Simulation summary

Formula; Symmetry; Functional; Result
tetragonal V₂O(PO₄); -; PBEsol; "plasma energy (carriers by spin, majority) 1.3 eV; states at Fermi level (carriers by spin, majority) 0.43 per eV per atom; electron phonon coupling lambda (carriers by spin, majority) 1.30; transport electron phonon coupling (carriers by spin, majority) 1.32; plasma energy (carriers by spin, minority) 1.4 eV; states at Fermi level (carriers by spin, minority) 0.06 per eV per atom"
tetragonal W₃Mo; P4/mmm, #123; PBEsol with spin–orbit coupling; "plasma energy 7.2 eV; root mean square Fermi speed 0.83 ×10⁶ m/s; coupling weighted logarithmic mean phonon energy 20 meV; coupling weighted root mean square phonon energy 22 meV; lambda times mean square phonon energy 140 meV²; phonon energy below which half of lambda lies 21 meV"